First-principles data

| Compound | Space group | System | Theory | Remark | Result |
|---|---|---|---|---|---|
| indium gallium zinc oxide | P2/m, monoclinic | tungsten–oxygen defect pair (W_In–O_i), with its cations ordered, in its lowest form at each charge | DFT-r2SCAN | not checked against measurements | lowest eigenvalue of the elastic dipole tensor in charge state +1, with the Fermi level at the VBM (positive for lattice expansion) -0.3 eV; elastic dipole tensor, middle principal component, q = +1, E_F at VBM, positive if the defect expands the lattice 8.3 eV; largest principal value of the elastic dipole tensor in charge state +1 with the Fermi level at the VBM (positive for lattice expansion) 16.0 eV |
| hydrogen-terminated silicon (100)-(2×1) with one hydrogen atom at each end of every dimer | - | band of the Si-H stretch of SiH bonded to three Si (3 modes per cell) at the reacting site before the step Si-H* + Hf(NEtMe)4 → Si-Hf(NEtMe)3* + HNEtMe, 1.2 nm² cell | DFT-PBEsol | not checked against measurements | integrated IR absorption intensity per cell, polarised along the surface normal 40 km/mol |
| α-Al2O3 | R-3c | C on Al's site next to C on Al's site, in its lowest form at each charge | DFT-HSE06 | not checked against measurements | formation energy change ΔE_form at the VBM for defect charge +2 and a -1.5% hydrostatic change in cell volume 64 meV; formation energy change ΔE_form at the VBM for defect charge +2 and a +1.5% hydrostatic change in cell volume -85 meV; E_form(ε_biax = -2%) − E_form(ε_biax = 0), (001) plane, q = +2, E_F = E_V -255 meV; E_form(ε_biax = +2%) − E_form(ε_biax = 0), (001) plane, q = +2, E_F = E_V 525 meV; ΔE_form (-1% strain, uniaxial stress ∥ [100], q = +2, E_F at VBM, most stable orientation) -74 meV; ΔE_form (+1% strain, uniaxial stress ∥ [100], q = +2, E_F at VBM, most stable orientation) 49 meV |
| interstitial Cu atom in low-density a-SiO2 | - | charge +2, Fermi level at mid-gap, mean over cells' lowest sites | DFT-r2SCAN | not checked against measurements; the glass is a bond-switching model | E_sol (ref. bulk Cu) 5.33 eV; incorporation energy relative to an isolated Cu atom 1.43 eV |
| gaseous InPhCl2 | - | name: dichloro(phenyl)indium | binary-encounter-Bethe (BEB) theory on Hartree-Fock orbitals with an ωB97M-V threshold | not checked against measurements | total cross section for ionization by electron impact at 70 eV 21.4 Å²; total cross section for ionization by electron impact at 100 eV 20.9 Å²; total cross section for ionization by electron impact at 200 eV 16.7 Å²; total cross section for ionization by electron impact at 500 eV 9.93 Å²; total cross section for ionization by electron impact at 1000 eV 6.06 Å² |
| CsCl-type NiAl(110) with one adsorbed O atom per cell | - | 93 Å² surface cell | r2SCAN + Boltzmann transport | this method missed its lab check on pure metals | complement of the specularity parameter, 1 - p (0 for specular scattering) 0.504; surface-scattering contribution to the resistivity–thickness product per surface, thick-film limit, averaged over current directions 6.98 μΩ cm nm; resistivity size-effect coefficient per surface, Δρ × t, thick-film limit, transport along [001] 5.15 μΩ cm nm; resistivity size-effect coefficient per surface, Δρ × t, thick-film limit, transport along [1-10] 8.82 μΩ cm nm; defect cross-section for diffuse scattering 27.8 Å²; increase in ρt over the clean surface, normalized to 1 defect per nm² 3.85 μΩ cm nm |
| β-trisilicon tetranitride | - | boron–hydrogen defect pair (B_Si–H_i), charge -1, spin 1/2, about C1 symmetry, nucleus: N with 3 Si at 1.73 to 1.76 Å, 2.46 Å from the atom with the most spin | r2SCAN on HSE06 geometries | this charge is never the stable one | ¹⁴N NQCC -2.27 MHz; ∫(ρ↑ − ρ↓) dV over the atom's Voronoi cell 0.043 electrons |
| aqueous reaction H2O + H8Si4 (SMILES [SiH2]1[SiH2][SiH2][SiH2]1) → SiH2(OH)(SiH2SiH2SiH3) | - | undissociated molecules at 1 mol/L in pure water, no explicit solvent | DLPNO-CCSD(T)/CBS//B3LYP-D4 plus ωB97M-V/SMD solvation | checked against only a few measurements | Gibbs free energy of reaction at 25 °C -89.4 kJ/mol |
| tantalum trialuminide | I4/mmm, tetragonal | off-center substitutional Cl at the Ta site, D022 structure | RPBE | not checked against measurements | ΔE_f relative to the most stable Cl site (Al-rich limit set by E_f = 0 for a native defect) 0.00 eV; ΔE_f relative to the most stable Cl site (Ta-rich limit set by E_f = 0 for a native defect) 0.20 eV; formation energy above that of the most favorable Cl site, for chemical potentials at the middle of their allowed range 0.00 eV |
| amorphous In-Zn oxide (In:Zn = 2:1) | - | O atom (bonded to 3 In; 2.88 Å from the defect) at interstitial H (charge +1; as a hydroxyl; nearest metals In at 2.4 Å, In at 2.7 Å, In at 2.8 Å, In at 2.9 Å and In at 3.3 Å) | DFT-r2SCAN | not checked against measurements; a learned potential made the glass; without the cell's charged background, about 0.2 eV higher per unit of positive charge; with the core hole its sign may differ | O 1s binding energy shift in the initial-state approximation, relative to the O mean in the pristine film 0.03 eV; initial-state oxygen 1s core-electron binding energy minus that of the same atom without the defect 0.22 eV |
| tantalum disilicide | P6_222, hexagonal | antisite mixing between the sublattices, long-range order parameter 0.76, where 1 is ordered and 0 random, atoms at rest, averaged over directions | LDA + Kubo-Greenwood on PBEsol geometries | not checked against measurements | ρ_0 179 micro-ohm cm |
| gas-phase reaction SiH3N(CH3)2 → SiHN(CH3)2 + H2 | - | - | PBE0-D3(BJ) | - | size of the transition state's single imaginary frequency 1230 cm-1; shortest Si-H distance in the transition state (breaking bond) 1.523 Å; longest Si-H distance in the transition state (breaking bond) 1.685 Å; forming H–H bond length in the transition state 1.17 Å |
| gas-phase reaction InCl3(AsH3) → InCl3 + AsH3 | - | - | a collision-limit estimate on CCSD(T)//PBE0-D3(BJ) | not checked against measurements | log10 of the upper-bound first-order rate constant (s⁻¹) in the high-pressure limit at 200 °C 10.8; log10 of the upper-bound first-order rate constant (s⁻¹) in the high-pressure limit at 300 °C 11.9; log10 of the upper-bound first-order rate constant (s⁻¹) in the high-pressure limit at 400 °C 12.6 |
| platinum | Fm-3m, cubic | - | RPBE on rescaled PBEsol geometries | not checked against measurements | area-normalized bulk ballistic conductance G_bal/A along [111] at 300 K 1.99 ×10¹⁵ S/m² |
| calcium difluoride | Fm-3m, cubic | lithium-on-calcium substitution | DD-RSH-CAM | the carriers may be the host's own; a charge may not be stable; the host's gap may be too wide; this method missed its lab check | (+1/0) level relative to the valence band maximum 3.37 eV; (+1/0) level's depth below the conduction band minimum 9.98 eV |
| a-HfO2 with an OH site density of 6.7 sites/nm² | - | reaction C6H11O* + H2O → C6H12O + OH* at a full inhibitor layer of 3-hexyne (bound by hexyne + H* → C6H11*; 2.5 per nm²), 1.19 nm² cell, gas at 10 Pa | transition-state theory on HSE06-D3(BJ)//r2SCAN+rVV10 | r2SCAN+rVV10 missed its lab check on layers' densities and losses; one patch of a glass that a learned potential made | log10 of the net turnover frequency in s⁻¹ at 150 °C, neglecting competing reactions -0.8; log10 of the net turnover frequency in s⁻¹ at 250 °C, neglecting competing reactions 0.3; log10 of the net turnover frequency in s⁻¹ at 350 °C, neglecting competing reactions 0.6; log10 of the net turnover frequency in s⁻¹ at 450 °C, neglecting competing reactions 0.6 |
| boron nitride | F-43m, cubic | boron interstitial, charge 0, spin 1/2, about C2v symmetry, nucleus: B with 1 N at 1.28 Å and 2 B at 1.55 Å, part of the defect, 1.28 Å from the atom with the most spin | DFT-HSE06 | - | boron-11 quadrupole coupling constant (QCC) 6.56 MHz; η_Q 0.04; ∫(ρ↑ − ρ↓) dV over the atom's Voronoi cell 0.100 electrons; s-projected spin magnetization within the atom's PAW sphere -0.004 electrons; p-orbital spin population in the atom's PAW sphere 0.096 electrons |
| SiBr2I/TiSi2(021) adsorption system (C49 phase, Si outermost layer, axes ordered a < c < b) | - | - | rev-vdW-DF2 | the surface itself rearranges; a bond is so stretched that an adsorbate may be little more than its pieces; some starts fell apart, so it may be short-lived | minimum Si(ads)-Si(surf) bond distance 2.34 Å; nearest surface Ti distance from adsorbate Si 2.57 Å; nearest surface Ti distance from adsorbate Br 2.61 Å; nearest surface Si distance from adsorbate Br 2.75 Å; nearest surface Si distance from adsorbate I 2.65 Å; nearest surface Ti distance from adsorbate I 2.98 Å |
| gaseous GeMe3(SiH3) | - | name: trimethyl(silyl)germane | binary-encounter-Bethe (BEB) theory on Hartree-Fock orbitals with an ωB97M-V threshold | not checked against measurements | electron collisional ionisation rate coefficient in a Maxwellian plasma with kT_e = 2 eV 4.2e-16 m³/s; electron collisional ionisation rate coefficient in a Maxwellian plasma with kT_e = 3 eV 3.5e-15 m³/s; electron collisional ionisation rate coefficient in a Maxwellian plasma with kT_e = 5 eV 2.3e-14 m³/s; electron collisional ionisation rate coefficient in a Maxwellian plasma with kT_e = 10 eV 1.2e-13 m³/s |
| the gas-phase reaction NbEt5 + H2O → NbEt4(OH) + C2H6 | - | - | transition-state theory on r2SCAN-D4//PBE0-D3(BJ) | not checked against measurements; the barrier from the reactants' complex may be much higher | log10 of the pseudo-first-order rate coefficient (s⁻¹) at 200 °C under 100 Pa of the co-reactant 0.8; log10 of the pseudo-first-order rate coefficient (s⁻¹) at 300 °C under 100 Pa of the co-reactant 1.0; log10 of the pseudo-first-order rate coefficient (s⁻¹) at 400 °C under 100 Pa of the co-reactant 1.2 |
| wurtzite AlN co-doped with Mg (16.7% of cation sites) and Sn (16.7% of cation sites) | - | stress-free, one quasi-random Al32Mg8Sn8N48 cell | DFT (LDA) | - | longitudinal acoustic velocity along c (open circuit) 8.96 km s⁻¹ |
| Si(nPr)Cl3 adsorbed on Ru(0001), with a full layer of H in fcc hollows | - | coverage 0.99 per nm², intact | r2SCAN+rVV10 | - | min. nonbonded d(H···Ru), H in adsorbate, Ru in surface 3.06 Å |
| an O vacancy near the interface of HfO2/SiO2 on Si(110) | - | 0.5 Å into the amorphous SiO2 from interface 1, the upper (110) face of Si against SiO2, total charge 0, reaction: Si-Si + H2 → Si-H + H-Si | DFT-HSE06 | one path at one site in one model; not checked against measurements | forward activation energy 1.27 eV; reverse barrier 1.97 eV; total-energy change from initial to final state -0.70 eV |
| isolated Mo adatom on Ir(111) covered with 0.25 ML of I | - | - | r2SCAN+rVV10 | the adatom is metastable, as it's lower once it enters or rearranges the surface; the slab's magnetism may be an artefact; the added element's arrangement is assumed | minimum adatom–Ir distance in the ground-state adsorption geometry 2.31 Å; Δz from the clean surface's topmost atom, at the most stable binding site -0.35 Å; Bader charge at the preferred adsorption site 1.05 e; abs(m_s) of the adatom from Hirshfeld partitioning, lowest-energy adsorption site 0.00 μ_B |
| methyl-functionalized amorphous SiO2 (model of SiOCH) with 2.8 Si-CH3/nm² and 1.4 OH/nm² | - | reaction O-H* + Ru(acac)3 → O-Ru(acac)2* + Hacac (Ru(acac)3 = tris(acetylacetonato)ruthenium) at a full inhibitor layer of bis(dimethylamino)dimethylsilane (bound by SiMe2(NMe2)2 + H* → SiC4H12N* + C2H7N; 0.7 per nm²), 1.45 nm² cell | r2SCAN+rVV10 | one patch of a glass that a learned potential made; the slab may have a lower form | shorter forming-or-breaking H-O distance at the TS 1.11 Å; longer of the two H-O distances involved in the reaction at the transition state 1.35 Å; reacting Ru-O distance at the transition state, shortest of 3 2.04 Å; longest reacting Ru–O distance at the TS (of 3) 3.27 Å |
| Ta2N | P-31m | H migration by the interstitial mechanism, at the highest saddle for diffusion within the (001) plane, H next to 3 Ta and 1 N | DFT-r2SCAN | - | H Bader charge -0.62 e; volume of the H atom's Bader basin 4.2 Å3 |
| non-crystalline Ga-Zn oxide of metal composition Ga:Zn = 1:5 | - | Zn atom (neighbours O at 1.90, 1.96 and 2.06 Å; nearest metal Zn at 2.65 Å; 1.83 Å from the defect) with the most spin in its sphere at an O vacancy (charge +1; the missing O was bonded to 4 Zn; nearest metals Zn at 1.8 Å, Zn at 1.9 Å, Zn at 2.0 Å, Zn at 2.4 Å and Zn at 3.1 Å) | LAK on r2SCAN geometries | not checked against measurements; a learned potential made the glass; the isotropic part lacks core polarization; this form is never the stable one in HSE06 | isotropic value of the ⁶⁷Zn hyperfine A tensor 281 MHz; smallest-magnitude principal value of the ⁶⁷Zn hyperfine tensor 266 MHz; zinc-67 principal hyperfine parameter A of intermediate magnitude 271 MHz; ⁶⁷Zn hyperfine tensor eigenvalue of greatest magnitude 304 MHz |
| initially clean Cu(111) after adsorption of 1.5 Cl atoms per nm² | - | reaction Cl(g) → Cl(surface), 0.66 nm² cell | r2SCAN+rVV10 | this method missed its lab check | mean reaction energy between zero coverage and this coverage -3.61 eV |
| ZrCo2Si2 | I4/mmm | - | RPBE | not checked against measurements | aa component of the squared intraband plasma frequency, (ħω_p,aa)² 12.7 eV²; squared Drude plasma frequency (ħω_p)² along c 28.8 eV² |
| coincidence interface of RuAl(110) with Si-terminated 3C-SiC(111) | - | matched at 13:20 surface cells, rotated by 16.1°, SiC strained by 0.8% and -1.3% | DFT-r2SCAN | not checked against measurements; an idealized interface | work of cleavage in RuAl, interfacial layer retained at the interface 4.19 J/m² |
| gaseous IrCp(CO)(PF3) | - | name: carbonyl(cyclopentadienyl)(trifluorophosphine)iridium | binary-encounter-Bethe (BEB) theory on Hartree-Fock orbitals with an ωB97M-V threshold | not checked against measurements; Hartree-Fock's electronic state may differ from DFT's | total cross section for ionization by electron impact at 50 eV 20.3 Å²; total cross section for ionization by electron impact at 70 eV 22.4 Å²; total cross section for ionization by electron impact at 100 eV 22.6 Å²; total cross section for ionization by electron impact at 200 eV 19.0 Å²; total cross section for ionization by electron impact at 500 eV 11.7 Å²; total cross section for ionization by electron impact at 1000 eV 7.25 Å² |
| adsorbed Mo monomer on ML 1T-HfS2 | - | unreacted with the surface | DFT-PBEsol | the same calculation in r2SCAN+rVV10 missed its lab check | adatom adsorption energy vs. free atom, sign chosen so that positive means bound 4.63 eV |